{"formula": "As1 Be1 Li1", "sg": "P4/nmm", "case": "under biaxial strain of +2.25% in the (110) plane, other dimensions fixed", "xc": "DFT (PBE)", "static dielectric constant": 18}
{"formula": "Mo2 Si6 Ti1", "sg": "C222", "xc": "r2SCAN meta-GGA", "remark": "doubtful: it includes the strain energy of another functional's geometry", "ΔH_f [eV per atom]": -0.5}
{"formula": "B1 Mo2 N1 Ti4", "sg": "P-3m1", "xc": "PET-OMat-S (machine-learned potential)", "remark": "without LO-TO splitting", "highest phonon wavenumber at q = 0 (without LO–TO splitting) [1/cm]": 643}
{"formula": "Mg1 S3 Zn2", "sg": "Cc", "case": "shear strain of +5.4% between the [001] and [010] directions", "xc": "HSE06@PBE", "calculated direct gap E_g,dir [eV]": 3.698}